Calculations on oxygen-site nitrogen next to hafnium-site strontium in polar orthorhombic hafnium dioxide (Pca2_1) (most stable configuration of each charge state) with HSE06 (remark: not checked against measurements) yield a change in defect formation energy at -1.5% volumetric strain under hydrostatic deformation, charge state +1, Fermi level at the VBM of 380 meV, a change in defect formation energy at +1.5% volumetric strain under hydrostatic deformation, charge state +1, Fermi level at the VBM of -378 meV, a formation enthalpy change of the defect in charge state +1 with -2% equibiaxial strain in the (001) plane, Fermi energy at the valence-band edge of 780 meV, a formation enthalpy change of the defect in charge state +1 with +2% equibiaxial strain in the (001) plane, Fermi energy at the valence-band edge of -803 meV, a change in defect formation energy at -1% strain under uniaxial stress along [100], charge state +1, Fermi level at the VBM of 60 meV and a change in defect formation energy at +1% strain under uniaxial stress along [100], charge state +1, Fermi level at the VBM of -63 meV.

Calculations on an N atom (in H3N2; bonded to 2 H and N, and to Ga of the surface; donating an H bond to N) of the adsorbed product of the step N2H4 → NHNH2* + H* (N2H4 dissociates at a bond to H) on clean GaN(10-10) surface (at a coverage of 1.01/nm²) with PBEsol ΔSCF on r²SCAN+rVV10 geometries (remark: not checked against measurements; the product may have lower forms) yield a N 1s CLS vs. the N site with 2 H and one N as bonded neighbors in gas-phase N2H4 of -0.25 eV.

With r²SCAN+rVV10, we obtain for a lone Cl ad-atom on Mg(0001) (remark: not checked against measurements) an adatom adsorption energy, E_ads = E(slab+atom) − E(slab) − E(atom) of -4.247 eV.

Calculations on the removal of one surface atom as PdBr2(g) on initially bare Pd(111), after adsorbing 5.1 Br per nm² (0.79 nm² cell) with RPBE//r²SCAN+rVV10 (remark: not checked against measurements; an upper bound; its electronic state is in doubt; r2SCAN+rVV10's magnetism here may be an artefact) yield an E_rem, lowest value among the sites found, any ligands sourced from the surface of 3.49 eV.

With CCSD(T)//ωB97X-D3(BJ), we obtain for the vapor-phase conversion of TiH(CH3)Cl2 and SiH4 into TiH2(CH3)Cl and SiH3Cl by exchange of ligands (remark: not checked against measurements; the saddle lies below the separated products; its basis overbinds saddles with such heavy atoms, so the barrier is probably too low) an enthalpy of activation at 298 K (singlet pathway, from separated reactants) of 104.0 kJ mol⁻¹.

With PBEsol ΔSCF on HSE06 geometries, we obtain for a C atom (bonded to 4 Si at 1.82 to 2.00 Å; 2.0 Å from the defect's centre; 0.3 Å into the 4H-SiC from the interface) at a Si dangling bond (backed by three C) (charge -1; at the interface) in a stack of SiO2 on (1-100) 4H-SiC (remark: atoms' shifts narrowly missed their lab check; one small model of the interface) a C 1s BE shift (reference: mean peak position inside defect-free 4H-SiC) of -0.77 eV, an initial-state component of the C 1s binding-energy shift, referenced to the average peak position inside pristine 4H-SiC of -0.89 eV and a core-hole screening component of the carbon 1s XPS shift from the mean peak position inside the 4H-SiC without the defect of 0.12 eV.

Calculations on magnesium-site boron next to oxygen-site nitrogen in magnesium monoxide (MgO) (Fm-3m) (charge 0, Cs symmetry, local vibrational mode: the 3rd highest of 4) with r2SCAN yield a proportion of the vibrational mode's kinetic energy localised on the nitrogen of the defect of 0.29, a kinetic energy distribution (KED) fraction for the more strongly contributing of 2 O atoms located 1.47 Å from the defect B of 0.27, a KE(O)/KE(mode) for O at 1.47 Å from defect B (lower ratio of 2 such atoms) of 0.27, a proportion of the vibrational mode's kinetic energy localised on the boron of the defect of 0.10 and an angle between ⟨111⟩ and the displacement of the defect N atom of 22 deg.

With PBEsol on r²SCAN+rVV10 geometries, we obtain for a shorted capacitor of polar (Pca21) Hf0.5Zr0.5O2 (001) between Ti-ended TiN(111) electrodes (8 cation planes thick, ordered alloy, rock-salt TiN strained to fit the film, single domain, polarization counted from cubic fluorite, with Si in place of all the outermost cations at its top interface, at the bottom electrode) (remark: the same calculation in r2SCAN+rVV10 missed its lab check; an interface reacted; includes any change in the interface's bonding) an n-type SBH difference between polarization states (away from minus toward the electrode) of 0.47 eV.

With ωB97X-D3(BJ), we obtain for the gas-phase ligand exchange Ni(acac)2 + Si2H6 → NiH(acac) + CH3C(O)CHC(CH3)OSiH2SiH3 (acac: acetylacetonate) (remark: a ground state's spin is unsure) a r(Ni–O) of the reacting bond in the first reactant of 1.93 Å, a Mayer bond index for the Ni-O bond that reacts in the first reactant of 1.03 and a Hirshfeld atomic charge on nickel in reactant 1 of 0.42 e.

Calculations on gallium-site molybdenum in zinc-blende gallium monophosphide (total magnetization (μB): 2 for q = +1, 1 for q = 0) with DD-r²SCAN (remark: such barriers missed their lab check, and real ones can be far lower) yield a nonradiative hole capture barrier in the Marcus approximation, charge state 0 before capture of 2.40 eV.

With rev-vdW-DF2 with HSE06 band edges, we obtain for aluminum-site silicon in Al2SbAs (P-4m2) (ordered compound, μ_i set to the pure elements) (remark: not checked against measurements) a formation energy with the Fermi level at midgap of 1.07 eV and a stable charge state q at midgap E_F of 1 e.

Calculations on the band of the bend of CH bonded to two C and Ru (mixed with the C-C stretch of CH3 bonded to C; C-C stretch of CH2 bonded to C and Ru; the higher in wavenumber of 2 such; one mode per cell) at the reacting site after the step O-H* + Ru(EtCp)(dmpd) → O-Ru(dmpd)* + EtCpH (dmpd = 2,4-dimethylpentadienyl) on alpha-cristobalite SiO2 (101) surface carrying 4.9 × 10¹⁴ single silanols/cm² (cell area 1.6 nm²) with r²SCAN+rVV10 (remark: the product may have lower forms) yield a contribution of the assigned motion to the band of 40 %.